When ZnCoY (Pnma) is calculated with r2SCAN, the states at the Fermi level per eV per atom of its element (Y 4d) is 0.74, the states at the Fermi level per eV per atom of its element (Co 3d) is 0.67 and the states at the Fermi level per eV per atom of its element (Zn 3d) is 0.012.
When C4H9Li2MoNO9 (C2/m) is calculated with r²SCAN+U+rVV10, the electrons per atom (filled shells, N 2p) is 3.7, the band centre from the valence band top (filled shells, N 2p) is -4.85 eV, the electrons per atom (filled shells, H 1s) is 0.5 and the band centre from the valence band top (filled shells, H 1s) is -5.73 eV.